Simulation summary

Q: What does r²SCAN give for Y$_4$MgS$_7$ (No. 12)?
A: The D$_{calc}$ is 3.73 g/cm^3, the energy relative to competing phases is 35 meV per atom and the E$_{coh}$ is 5.49 eV atom⁻¹.

Task: estimate the r2SCAN+rVV10, without spin-orbit coupling, averaged at 300 K, over all directions result for NaYS2 (R-3m).
Answer: mean hole effective mass m$_h$* 1.15 m_e